Simulation summary

rev-vdW-DF2 gives the dissociation step *HCOOH → *HCO + *OH on the (321) facet of Mo (remark: not checked against measurements) an energy of reaction with all species adsorbed separately of -1.83 eV. optB88-vdW//r2SCAN+rVV10 gives the reaction N-H* + Ru(PhEt)(Et-chd) → N-Ru(Et-chd)(PhEt·H)* (Ru(PhEt)(Et-chd) = (1-ethyl-1,4-cyclohexadiene)(ethylbenzene)ruthenium) on NH2/NH3-terminated AlN(0001), with NH2 on 3/4 and NH3 on 1/4 of the topmost Al atoms (simulation cell cross-section 1.00 nm²) (remark: not checked against measurements; includes a surface proton's move; the polar slab has an unscreened field) a reaction energy to the adsorbed products, relative to the separated reactants of 0.66 eV. RPBE//rev-vdW-DF2 predicts that the reaction CHCCHCHCCHC* → CCHCHCCHC* + CH* on Ru(10-11) (remark: not checked against measurements) has an energy of reaction with all species adsorbed separately of -1.29 eV. r2SCAN+rVV10//rev-vdW-DF2 gives CN* → C* + N* on W(110) (remark: not checked against measurements) an energy of reaction with all species adsorbed separately of -0.75 eV. r2SCAN+rVV10//rev-vdW-DF2 gives the reaction Si(CH3)2(N(C(CH3)(NCH3))(CH3))* → Me-amd* + Si(CH3)2* on Ir(111) (Me-amd: N,N'-dimethylacetamidinate) (remark: not checked against measurements) an energy of reaction with all species adsorbed separately of -0.45 eV. rev-vdW-DF2//r2SCAN+rVV10 predicts that the reaction GeCl2(g) → GeCl2* (addition to dangling bonds; the Ge atom bridges the two sites) at two bonded surface atoms (bare Ge and bare Ge) on otherwise H-covered Si(110) (1.25 nm² cell) (remark: not checked against measurements) has an energy of the product relative to the separated reactants of -0.65 eV. r2SCAN+rVV10 predicts that the reaction [C2H6N]* + MoO2Cl2 → Cl* + [C2H6N]MoO2Cl at a full inhibitor layer of (dimethylamino)trimethylsilane (bound by SiMe3(NMe2) → SiC3H9* + C2H6N*; 0.8 per nm²) on bare a-HfO2 (simulation cell cross-section 1.19 nm²) (remark: not checked against measurements; in the adsorbed product the ligand only bridges to the surface; one patch of a glass that a learned potential made) has a reaction energy to the adsorbed products, relative to the separated reactants of -0.82 eV. optB88-vdW//rev-vdW-DF2 predicts that the reaction Ti(N(CH3)2)2CpN* + H* → Ti(N(CH3)2)CpN* + HN(CH3)2* on N/Ti-terminated TiN(100) (remark: this method puts whole depositions too far uphill) has an energy of reaction with all species adsorbed separately of -1.04 eV. optB88-vdW//rev-vdW-DF2 predicts that the elementary step chain-C6* → CCCCC* + C* on CoSi2(111) (Si termination) (chain-C6: a chain of bare carbon atoms) (remark: not checked against measurements; the surface itself rearranges) has an energy of reaction with all species adsorbed separately of 0.83 eV. optB88-vdW//rev-vdW-DF2 gives the decomposition CH3C(CH2)NC(CH3)NC(CH2)CH3* → CH3C(CH2)NC(CH3)NC(CH2)CH2* + H* over Ni-terminated δ-Ni2Si(100), indexed with b < a < c (remark: not checked against measurements) an energy of reaction with all species adsorbed separately of 0.36 eV. r2SCAN+rVV10//rev-vdW-DF2 predicts that the reaction Nb(CH3O)2* + H* → Nb(CH3O)* + CH3OH* on Si-terminated NbSi2(10-12) (remark: this method puts whole depositions too far uphill) has an energy of reaction with all species adsorbed separately of 1.05 eV. RPBE//rev-vdW-DF2 predicts that the dissociation of adsorbed cyclo[CH(SiH2)CHCHCHCH] into adsorbed Cp and SiH2 on the Si-terminated C49-TiSi2(021) surface (lattice parameters a < c < b) (remark: not checked against measurements) has an energy of reaction with all species adsorbed separately of -0.08 eV. HSE06-D3(BJ)//r2SCAN+rVV10 predicts that the etch step (*Si)2(*SiI)SiI + I2(g) → (*Si)(*SiI)SiI2 + *SiI (I2 breaking the Si-Si back bond) on (2×1) Si(100) with one iodine atom chemisorbed on each atom of the surface dimers (supercell cross-section 1.18 nm²) (remark: not checked against measurements; a ligand bridges two atoms, which the equation doesn't show; includes the strain of a crowded layer) has an E(product) − E(separated reactants) of 1.98 eV. r2SCAN+rVV10 predicts that the reaction 2 C6H5S* → (C6H5S)2 at a full inhibitor layer of benzenethiol (bound by PhSH → C6H5S* + ½ H2; 5.4 per nm²) on bare Cu(111) surface (simulation cell cross-section 1.48 nm²) (remark: this method missed its lab check on layers' densities and losses) has a reaction energy after desorption of the gaseous product of 2.64 eV. HSE06-D3(BJ)//r2SCAN+rVV10 gives the etch step (*C)2SiH2 + H(g) → (*C)SiH3 + *C• (H• breaking the Si-C back bond, from the Si side; once the site has reacted with 1 H2) on SiC (4H polytype, (0001) surface, each top Si singly H-terminated) (supercell cross-section 0.98 nm²) (remark: not checked against measurements; on the hexagonally stacked one of this polytype's two terraces; other bonds change too) an E(product) − E(separated reactants) of -0.16 eV. RPBE//rev-vdW-DF2 gives H loss from AlH(N(CH3)2)* to form Al(N(CH3)2)* + H* on NiAl(110) (Al/Ni-terminated) (remark: this method puts whole depositions too far uphill) an energy of reaction with all species adsorbed separately of -0.27 eV. optB88-vdW//rev-vdW-DF2 predicts that the dissociation of adsorbed Rh(PF3) into adsorbed Rh and adsorbed PF3 on the mixed Al/Rh-terminated RhAl(110) surface (remark: this method puts whole depositions too far uphill) has an energy of reaction with all species adsorbed separately of 0.07 eV. r2SCAN+rVV10//rev-vdW-DF2 gives loss of one I atom from adsorbed SiClI to the surface, forming SiCl* and I*, on Si-terminated NiSi2(111) (remark: not checked against measurements) an energy of reaction with all species adsorbed separately of -0.29 eV. RPBE//r2SCAN+rVV10 gives the reaction O-H* + O-MoOCl3* → (O)2MoOCl2* + HCl (later ligand exchange; following O-H* + MoOCl4 → O-MoOCl3* + HCl; the grafted Mo is bonded to one O and one OH of the surface) on a-SiO2 with 4.1 OH/nm² (periodic surface cell, 1.45 nm²) (remark: not checked against measurements; one patch of a glass that a learned potential made) an energy change of reaction, final state = separated products of 0.19 eV, a ΔE(ads. products), pre-desorption reaction energy of 0.35 eV and an energy of desorption of the gaseous product of -0.17 eV. rev-vdW-DF2 gives the reaction Al(N(CH3)2)(MeCp)* → Al(MeCp)* + N(CH3)2* on Al/Sc-terminated Al3Sc(111) (remark: this method puts whole depositions too far uphill) an energy of reaction with all species adsorbed separately of 0.24 eV. optB88-vdW//rev-vdW-DF2 predicts that the surface reaction PF3* → PF2* + F* on the Si-terminated IrSi(011) surface (axes b < a < c) (remark: not checked against measurements) has an energy of reaction with all species adsorbed separately of -1.17 eV. optB88-vdW//rev-vdW-DF2 gives Al(CH3CH(CH2)CH3)3 → Al(CH3CH(CH2)CH3)2 + CH3CH(CH2)CH3 (all species adsorbed, IrAl(110), Al/Ir termination) (remark: this method puts whole depositions too far uphill) an energy of reaction with all species adsorbed separately of -0.95 eV. optB88-vdW//rev-vdW-DF2 predicts that SiFCH3(ads) → SiCH3(ads) + F(ads) on Si-terminated tetragonal MoSi2(112) (remark: not checked against measurements; the surface itself rearranges) has an energy of reaction with all species adsorbed separately of -0.22 eV. RPBE//rev-vdW-DF2 gives the surface reaction CH3CCH2_ads → CH3CCH_ads + H_ads on NiSi(111), Ni/Si termination (remark: not checked against measurements) an energy of reaction with all species adsorbed separately of 0.10 eV.